Simulation summary

MgTa2N3 [P63/mcm]; r2SCAN; average Bader volume of Mg: 4.3 Å^3; average Bader volume of Ta: 11.1 Å^3; average Bader volume of N: 11.6 Å^3
Ti2Ni9In intermetallic [P4/mmm]; r2SCAN; average Bader volume of Ti: 8.8 Å^3; average Bader volume of Ni: 12.2 Å^3; average Bader volume of In: 13.9 Å^3
Pd5Zn3 [Cmmm]; r2SCAN; average Bader volume of Pd: 16.1 Å^3; average Bader volume of Zn: 11.2 Å^3
La3Pd2Zn2Si4 (lanthanum palladium zinc silicide) [Immm]; r2SCAN; average Bader volume of La: 22.5 Å^3; average Bader volume of Pd: 19.2 Å^3; average Bader volume of Zn: 19.3 Å^3; average Bader volume of Si: 20.3 Å^3
Mg7In5 intermetallic [C2/m]; r2SCAN; average Bader volume of Mg: 10.0 Å^3; average Bader volume of In: 41.4 Å^3
C26H36N4O6 [P-1]; r2SCAN+rVV10; average Bader volume of C: 8.3 Å^3; average Bader volume of H: 6.0 Å^3; average Bader volume of O: 17.5 Å^3; average Bader volume of N: 14.1 Å^3
Sr3Sn2O7 (strontium tin oxide) [I4/mmm]; r2SCAN; average Bader volume of Sr: 17.0 Å^3; average Bader volume of Sn: 9.2 Å^3; average Bader volume of O: 14.5 Å^3
AuScSnTe3 [P21/m]; r2SCAN+rVV10; average Bader volume of Au: 23.9 Å^3; average Bader volume of Sc: 11.7 Å^3; average Bader volume of Sn: 25.4 Å^3; average Bader volume of Te: 35.3 Å^3
Sc4Zr5 intermetallic [I4/mmm]; r2SCAN; average Bader volume of Sc: 15.1 Å^3; average Bader volume of Zr: 30.4 Å^3
FeSc2TiO6 (iron scandium titanium oxide) [P1]; r2SCAN+U; average Bader volume of Fe: 9.8 Å^3; average Bader volume of Sc: 8.5 Å^3; average Bader volume of Ti: 6.9 Å^3; average Bader volume of O: 12.9 Å^3
HgCs2BrCl3 [Immm]; r2SCAN+rVV10; average Bader volume of Cs: 39.4 Å^3; average Bader volume of Hg: 19.4 Å^3; average Bader volume of Br: 33.1 Å^3; average Bader volume of Cl: 34.8 Å^3
Zr4CuSi4 (zirconium copper silicide) [C2/m]; r2SCAN; average Bader volume of Zr: 15.0 Å^3; average Bader volume of Cu: 14.9 Å^3; average Bader volume of Si: 19.4 Å^3